First-principles data

ordered Mg<sub>0.75</sub>Hg<sub>0.25</sub>Te (P-43m) by r²SCAN+rVV10 => heat of formation -0.80 eV atom⁻¹
Sr<sub>2</sub>CoAlO<sub>6</sub> (Fm-3m) by r²SCAN => heat of formation -2.42 eV atom⁻¹
LaNi<sub>2</sub>H<sub>6</sub> (P6/mmm) by r²SCAN => heat of formation -0.46 eV atom⁻¹
Ni<sub>6</sub>GaTe<sub>2</sub> (Cmmm) by r²SCAN => heat of formation -0.12 eV atom⁻¹